When USi2 (phase not stated) is measured, the work function is 3 eV (thermionic emission). When the AlB2-type uranium disilicide (11-20) surface (8.0 Å thick layer) is calculated with DFT-r2SCAN (remark: doubtful), the electron work function is 3.76 eV.
When a (001) film of MgTaGe (about 14 Å thick (on the ordered crystal's own axes), with Al for the outermost Mg) is calculated with DFT-PBEsol, the avg. NN distance r$_{NN}$ is 2.749 angstrom, the vertical distance between the top and bottom atoms is 11.26 angstrom and the distance from a substituent to the closest unsubstituted atom of the slab is 2.806 angstrom.
When a neutral cobalt-on-nickel antisite (site 3 of 3) in Al$_6$Ni$_3$Co$_2$Ru (space group I4mm) (periodic cell with 24 atoms) is calculated with HISS, the average DOS within approximately ±0.4 eV of the Fermi level is 0.183 states/eV per atom, the spin polarization P close to the Fermi level is -5.34 %, the cell spin magnetic moment is 6.099 Bohr magnetons and the maximum local spin moment is 1.536 Bohr magnetons.
When ordered Hf$_{0.5}$Ti$_{0.5}$TaGe (space group I4mm) is calculated with DFT-HSE06, the average DOS within approximately ±0.2 eV of the Fermi level is 0.354 states/eV per atom.
We ran AM05 on W substituting for Ir in B2 IrAl (space group Pm-3m) (1 in 16) (remark: doubtful: a missing or small moment may come from starting with too little spin, or none) and found that its average DOS within approximately ±0.4 eV of the Fermi level is 0.279 states/eV per atom.
We ran DFT-PBEsol on copper-site cobalt (site 2 of 3) in Cu$_3$Ag$_3$P$_2$S$_8$ (space group P1) (site fraction 1/6) and found that its ΔE$_{sub}$ is 0.76 eV.
When indium-site platinum in cadmium indate (space group I4$_1$/amd) (site fraction 1/8) is calculated with DFT-HSE06, the calculated largest energy gap near the Fermi level is 1.843 eV and the calculated energy gap between occupied and unoccupied states is 0.000 eV.
When the PbZr$_2$C (11-20) surface (space group P6$_3$/mmc) (6.7 Å thick layer) is calculated with HSEsol, the calculated band-gap energy is 0.00 eV.